Computed values

Task: estimate the DD-PBE0 result for an interstitial O2 molecule in amorphous In-Ga-Zn oxide (In:Ga:Zn = 5:1:3) (remark: a learned potential made the glass; not checked against measurements, and a related check on crystals missed).
Answer: std. dev. over void-side sites of the effective correlation energy U 0.32 eV

Task: estimate the HSE06 result for an interstitial O2 molecule in amorphous In-Ga-Zn oxide (In:Ga:Zn = 1:4:1) (remark: a learned potential made the glass; not checked against measurements, and a related check on crystals missed).
Answer: std. dev. over void-side sites of the effective correlation energy U 0.47 eV